Computed values

PET-OMat-S+D3(BJ) (machine-learned potential) predicts that NaAlSe2 (I-42d) (remark: doubtful: it relaxed to a cell whose proportions differ from the given one's by over 8%) has an elastic constant C11 of 71.93 GPa, an elastic constant C12 of 25.83 GPa, an elastic constant C13 of 26.28 GPa, an elastic constant C33 of 23.35 GPa and an elastic constant C44 of 18.24 GPa.